Q: What does r2SCAN give for B6 Re5 [P63/mmc]?
A: The average energy of a set of vacancies is 3.85 eV.